DFT results

- Si(100)-2×1 fully terminated by H–Si–Si–H dimers, reaction Si-H* + PCl3 → Si-PCl2* + HCl (ligand exchange on a hydrogen-ended surface), cell area 1.18 nm²: transition-state theory on HSE06-D3(BJ)//r2SCAN+rVV10 with a ωB97M-V cluster correction (remark: not checked against measurements; a lower path may exist) log10 of the rate constant of crossing the barrier in s⁻¹ (from the adsorbed state, 300 °C) -7.6, log10 of the rate constant of crossing the barrier in s⁻¹ (from the adsorbed state, 400 °C) -4.6
- hydroxylated α-quartz SiO2(0001) (9.7 geminal silanols/nm²), etch step (*O)2SiF2 + HF(g) + MeOH(g) → (*O)SiF3 + *OH + CH3OH(g) (HF breaking the Si-O back bond, with MeOH as the proton's relay), cell area 1.44 nm²: transition-state theory on HSE06-D3(BJ)//r2SCAN+rVV10 with a ωB97M-V cluster correction (remark: r2SCAN+rVV10 missed its lab check on barriers; a higher saddle may lie on the way; a lower path may exist; this method's largest rise lies between other states) log10 of the rate constant of crossing the barrier in s⁻¹ (from the adsorbed state, 25 °C) -17.1, log10 of the rate constant of crossing the barrier in s⁻¹ (from the adsorbed state, 250 °C) -4.9, log10 of the rate constant of crossing the barrier in s⁻¹ (from the adsorbed state, 600 °C) 1.6
- hydroxylated α-Al2O3(0001) with 15.3 bridging OH per nm², reaction O-H* + AlMeCl2 → O-AlCl2* + CH4 (first ligand exchange), cell area 1.37 nm²: transition-state theory on RPBE//r2SCAN+rVV10 (remark: r2SCAN+rVV10 missed its lab check on barriers) log10 of the rate constant of crossing the barrier in s⁻¹ (from the adsorbed state, 100 °C) 3.7, log10 of the rate constant of crossing the barrier in s⁻¹ (from the adsorbed state, 200 °C) 5.8, log10 of the rate constant of crossing the barrier in s⁻¹ (from the adsorbed state, 300 °C) 7.2, log10 of the rate constant of crossing the barrier in s⁻¹ (from the adsorbed state, 400 °C) 8.1
- (0001)-oriented β-Si3N4 covered by OH and NH species at respective areal densities of 6.0 and 6.0 per nm², etch step (*N)2(*NH)SiF + HF(g) + HF(g) → (*N)(*NH)SiF2 + *NH + HF(g) (HF breaking the Si-N back bond (to *N), with a second HF as the proton's relay), cell area 1.50 nm²: transition-state theory on RPBE//r2SCAN+rVV10 (remark: r2SCAN+rVV10 missed its lab check on barriers; the surface is metastable, as it has a lower form) log10 of the rate constant of crossing the barrier in s⁻¹ (from the adsorbed state, 25 °C) -11.0, log10 of the rate constant of crossing the barrier in s⁻¹ (from the adsorbed state, 250 °C) -1.2, log10 of the rate constant of crossing the barrier in s⁻¹ (from the adsorbed state, 600 °C) 3.9